Computed values

liberite (Li2BeSiO4) by r2SCAN with spin–orbit coupling → spin-splitting energy ΔE (VB) 0.00 meV, conduction band spin-splitting energy 0.00 meV
Zr3Ru4Al (Pmmm) by r2SCAN → λ at the reflectance dip 660 nm, dip reflectance 48 %
SrLaPSe (R3m) by r2SCAN+rVV10 → elastic constant C11 109 GPa, elastic constant C12 31.2 GPa, elastic constant C13 38.5 GPa, elastic constant C33 93.5 GPa, elastic constant C44 44.6 GPa, elastic constant C14 12.7 GPa
CaLaAl2 (Amm2) by r2SCAN → CIELAB lightness L* 78, color coordinate a* -5, b* value -1, CIELAB chroma C* 5
Y3PtAl3Si2 (P-62m) by r2SCAN → yttrium 4d density of states at the Fermi energy per eV per yttrium atom 0.58, platinum 5d density of states at the Fermi energy per eV per platinum atom 0.32, aluminum 3p density of states at the Fermi energy per eV per aluminum atom 0.28, silicon 3p density of states at the Fermi energy per eV per silicon atom 0.17
Ho9CSb5O4 (P4/n), 121Sb Mössbauer spectrum by r2SCAN → ⟨δ⟩ relative to InSb 1.55 mm/s
antifluorite Rb2O by HSE06 → calculated minimum direct band gap 3.50 eV, calculated energy gap including spin-orbit interaction 2.77 eV
TlPuVCl6 (P-31c) by r2SCAN+U → volume 31.2 A^3/atom